Compound & Case & Functional & Remark & Harmonic vibrational wavenumber ν̃ [1/cm] \\
\hline
alpha-cristobalite SiO2 (101) surface carrying 4.9 × 10¹⁴ single silanols/cm² & band of the O-H stretch of weakly hydrogen-bonded OH bonded to Si (the lower in wavenumber of 2 such; one mode per cell) at the reacting site before the step O-HfI3* + H2S → O-HfI2(SH)* + HI (earlier: HfI4 binds at O-H and loses I as HI), in-plane cell area of 1.6 nm² & PBEsol & such values missed their lab check in r2SCAN+rVV10 & 3420 \\